## hydroxylated (-111) surface of monoclinic ZrO2 with 4.5 bridging OH groups per nm², surface Zr atom (bonded to 6 O, and to N of the adsorbate; 1.2 Å below the adsorbate-free surface's top heavy atom) beside the adsorbed product of the step O-Zr(NEtMe)3* + H2O → O-Zr(NEtMe)2(OH)* + HNEtMe (earlier: Zr(NEtMe)4 binds at O-H and loses NEtMe as HNEtMe), coverage 0.75 per nm²
PBEsol ΔSCF on r²SCAN+rVV10 geometries results
remark: its lab check passed, but had no case like this; the product may have lower forms; less sure for a transition metal in a compound
core-level Zr 3d5/2 binding-energy shift (relative to the substrate's own line): 0.15 eV